Simulation summary

ScLaSbF (#139) / r2SCAN+rVV10 / ρ_calc: 5.99 g cm⁻³ / cohesive energy of the solid: 5.26 eV per atom / total density of states (TDOS) at EF: 0.384 per eV per atom
VO₂F (#8) / r2SCAN+U+rVV10 / ρ_calc: 3.71 g cm⁻³ / formation energy ΔEcp relative to the most competing phases: 85 meV atom⁻¹
HfF₄ (#139) / r²SCAN / ρ_calc: 6.39 g cm⁻³ / cohesive energy of the solid: 5.92 eV per atom [measured: HfF4 (C2/c): cohesive energy 5.97 eV per atom (heats of formation); HfF4 (monoclinic, C2/c): density 7.13 g/cm³]
Sn₃In₃Au₄ (#156) / r²SCAN / ρ_calc: 10.46 g cm⁻³ / formation energy ΔEcp relative to the most competing phases: 6 meV atom⁻¹ / cohesive energy of the solid: 3.27 eV per atom / total density of states (TDOS) at EF: 0.32 per eV per atom
TiIn₂Br₆ (#225) / GGA-PBE / ρ_calc: 4.36 g cm⁻³ / formation energy ΔEcp relative to the most competing phases: 29 meV atom⁻¹ / cohesive energy of the solid: 2.99 eV per atom
BeMgTe₂ (#122) / r²SCAN / ρ_calc: 4.32 g cm⁻³ / formation energy ΔEcp relative to the most competing phases: 39 meV atom⁻¹ / cohesive energy of the solid: 3.24 eV per atom
Mn4OF6 (P42/nmc) / r2SCAN+U / ρ_calc: 4.39 g cm⁻³ / formation energy ΔEcp relative to the most competing phases: 3 meV atom⁻¹
CaRu4Ge4Sb2 (I-42m), no spin / r²SCAN / ρ_calc: 7.92 g cm⁻³ / cohesive energy of the solid: 4.75 eV per atom
MoNBr2 (Ama2) / r2SCAN+rVV10 / ρ_calc: 4.78 g cm⁻³ / formation energy ΔEcp relative to the most competing phases: 166 meV atom⁻¹ / cohesive energy of the solid: 3.91 eV per atom
BePt₂ (#63) / r²SCAN / ρ_calc: 17.11 g cm⁻³ / formation energy ΔEcp relative to the most competing phases: 40 meV atom⁻¹ / cohesive energy of the solid: 5.60 eV per atom / total density of states (TDOS) at EF: 0.47 per eV per atom
Nb₂Cs₅S₄Cl₉ (#71) / GGA-PBE / ρ_calc: 3.26 g cm⁻³ / formation energy ΔEcp relative to the most competing phases: -22 meV atom⁻¹ / cohesive energy of the solid: 3.70 eV per atom
Al₂BO₃F₃ (#155) / r2SCAN+rVV10 / ρ_calc: 3.64 g cm⁻³ / formation energy ΔEcp relative to the most competing phases: 39 meV atom⁻¹ / cohesive energy of the solid: 6.17 eV per atom